DFT results

When a surface O atom (bonded to H and 3 Hf; 1.6 Å below the adsorbate-free surface's top heavy atom) beside the adsorbed product of the step O-H* + Ta(NMe2)5 → O-Ta(NMe2)4* + HNMe2 on amorphous HfO2 bearing 6.7 OH groups per square nanometer (coverage 0.84 per nm²) is calculated with r2SCAN ΔSCF on r2SCAN+rVV10 geometries (remark: its lab check passed, but had no case like this; one small patch, and a learned potential made the glass; the product may have lower forms), the EB(O 1s) (adsorbate-free surface E_vac = 0, calibrated to one experimental line) is 536.94 eV, the O 1s BE shift from the substrate signal is 2.59 eV, the initial-state contribution to the substrate-referenced oxygen 1s binding-energy shift is 1.70 eV and the final-state term of ΔEB(O 1s) relative to the substrate peak is 0.89 eV.